DFT results

Formula	Space group	System	Theory	Remark	Result	experiment
orthorhombic tridymite (SiO2)	C222_1	(110) face, 4.4-Å-thick slab	DFT-LDA	doubtful: it includes the strain energy of another functional's geometry	surface energy 0.66 J/m²	SiO2 (amorphous): mean surface energy = 0.26 J/m² (siloxane (Si-O-Si) surface)
Zn2PBr	R3m	neutral bromine monovacancy, 28-site supercell	GGA-PBEsol	doubtful: the moment doesn't fit the electron count, so bands are partly filled on this k-mesh	net spin moment of the cell 0.505 μB; largest spin moment on one atom 0.032 μB	-